First-principles data

Crystal	Case	Functional	Remark	Result
reaction Si2H6* → SiH3SiH2* + H* on Si-terminated IrSi(011) (axes b < a < c) precovered with 4.4 PF3 per nm²	cell cross-section 1.57 nm^2	r2SCAN+rVV10//rev-vdW-DF2	the same calculation in rev-vdW-DF2 missed its lab check on clean surfaces' barriers; the saddle has no imaginary mode on a rigid slab; it binds differently on the clean surface	ΔEa,app (covered − clean), with gas-phase reference states 0.08 eV
amorphous In-Ga oxide (In:Ga = 1:1)	In atom (bonded to 6 O; 3.92 Å from the defect) at interstitial H (charge -1; as a hydroxyl; nearest metals Ga at 2.3 Å, In at 2.6 Å, In at 2.7 Å, Ga at 2.7 Å and Ga at 2.7 Å)	HSE06 on r2SCAN geometries	such values missed their lab check, which had only other elements; a learned potential made the glass; metals trap two of the electrons, and in HSE06 such forms are almost never as stable as charge +1; includes a lasting rearrangement of the glass	quadrupole coupling constant C_Q of ¹¹⁵In 134 MHz
gaseous AlCl(NHMe)	name: chloro(methylamido)aluminium	binary-encounter-Bethe (BEB) theory on G0W0 levels//ωB97X-D3(BJ)	not checked against measurements	ionization rate constant Kiz for Maxwellian electrons at Te = 2 eV 4.9e-16 m³/s; ionization rate constant Kiz for Maxwellian electrons at Te = 3 eV 3.5e-15 m³/s; ionization rate constant Kiz for Maxwellian electrons at Te = 5 eV 2e-14 m³/s; ionization rate constant Kiz for Maxwellian electrons at Te = 10 eV 9.6e-14 m³/s
bare Rh(111)	band of the antisymmetric N-C stretch of CH3 bonded to N (mixed with the rock of CH3 bonded to N; the higher in wavenumber of 2 such; one mode per cell) at the reacting site before the step NMe2* + H* → HNMe2 (earlier: HNMe2 dissociates at a bond to H), 1.0 nm² cell	rev-vdW-DF2	not checked against measurements	absolute IR intensity A per cell (E-field perpendicular to the surface) 0.0 km/mol
Al(CH3CH(CH2)CH3)3 adsorbed on Al-terminated θ-CuAl2(001) precovered with 1.6 hfac per nm²	1.83 nm² cell, hfac: hexafluoroacetylacetonate	rev-vdW-DF2	this method missed its lab check on clean surfaces; the surface itself rearranges; it may split as it lands; an adsorbed state may be short-lived; it binds differently on the clean surface	E_ads − E_ads(clean surface), positive if weaker 0.46 eV
silver (111) surface, bare before adsorption, with 6.9 × 10¹⁴ O atoms/cm² adsorbed	removal of one surface atom as AgO(g), 0.86 nm^2 surface supercell	RPBE//r2SCAN+rVV10	not checked against measurements; a rebuilt layer, which a real surface needn't reach; an upper bound	lowest removal energy found among the sites, with any ligands supplied by the surface 3.10 eV
bare NiAl(110) surface	ordered monolayer of the carboxylic acid C7H5F9O2 (R-COOH → RCOO* + ½ H2, R = 1H,1H,2H,2H-perfluorohexyl), molecular coverage 2.89 nm⁻², 1 per periodic cell	rev-vdW-DF2	not checked against measurements	per-molecule reaction energy ΔEr (from the uncoated surface and gaseous reactant, ΔEr < 0 favorable) -1.92 eV; reaction energy per unit area relative to the uncoated surface and gas-phase molecules (negative = favorable) -5.5 eV/nm²; bare-substrate work function 4.91 eV
V_Ge center in the near-interface region of SiO2-on-Si0.5Ge0.5(001) with Si0.5Ge0.5 strained in plane to Si	6.2 Å deep on the Si0.5Ge0.5 side of interface 2, site with 2 Ge and 2 Si bonds, EF = E_VBM(Si0.5Ge0.5), μ from Ge	HISS	one site in one model; not converged with the cell's size; not checked against measurements	defect formation energy E_f for q = +1 4.01 eV; defect formation energy E_f for q = -1 4.35 eV; defect formation energy E_f for q = -2 5.05 eV